DFT results

## amorphous InGaZnO4, O atom (bonded to 1 In, 2 Ga and 1 Zn; 2.61 Å from the defect) at an O vacancy holding two H (charge 0; as two H on metals; the missing O was bonded to 3 In and 1 Zn; nearest metals Zn at 1.9 Å, In at 2.2 Å, In at 2.2 Å, In at 2.3 Å and Zn at 3.0 Å)
r²SCAN results
remark: not checked against measurements; a learned potential made the glass; with the core hole its sign may differ
initial-state O 1s binding-energy shift (relative to its element's mean in the defect-free film): 0.74 eV
initial-state O 1s binding-energy shift (relative to the same atom without the defect): 0.29 eV